When orthorhombic PtPdSe$_2$ in Pmmm, no. 47 is calculated with r2SCAN+rVV10, the net magnetic moment μ is 0.0 Bohr magnetons per atom.

When a (110)-oriented surface of tetragonal GaSiSb in P4$_1$2$_1$2, no. 92 is calculated with r2SCAN meta-GGA (remark: may be polar), the surface energy is 0.8 J/m2.

When tetragonal Pt$_2$CaO$_4$ in P4$_2$/mmc, no. 131 is calculated with r2SCAN meta-GGA, the average volume per atom is 13 Å^3/atom.

When Ca3Cd(O2)4 in R-3 is calculated with r2SCAN meta-GGA, the net magnetic moment μ is 0.0 Bohr magnetons per atom.